First-principles data

With HSE06@PBE, we obtain for CsAsH2 (Cm) a calculated band gap of 2.37 eV. With PET-MAD-S 1.6 (machine-learned potential), we obtain for CaSnF6 (P312) a formation energy of -3.32 eV per atom. With LDA, we obtain for Mn2Fe4Al3In3 (I4/mmm) a density of states within about 0.4 eV of the Fermi level of 1.098 states/eV per atom, a spin polarisation near the Fermi level of -58.66 % and a largest spin moment on one atom of 2.587 μB. Calculations on CdHgSTe (Pmm2) with HSE06 yield a calculated band gap of 0.48 eV. With PBEsol+SOC, we obtain for CrNiSe2 (P-31m) (on the lattice of TiCrSe2) a net magnetic moment of 0.76 μB per atom. Calculations on ScAl2F9 (P-3m1) with PBEsol yield a volume of 13.1 Å³ per atom. With PBEsol, we obtain for SrTa2S4O2 (C2) (remark: doubtful: the cell and its end members may not have kept one structure) an energy of mixing from SrTa2O6 and SrTa2S6 in the P-31m structure of -7.389 meV/atom. With HSE06, we obtain for BaNdN (P4/nmm) a net magnetic moment of 1.02 μB per atom.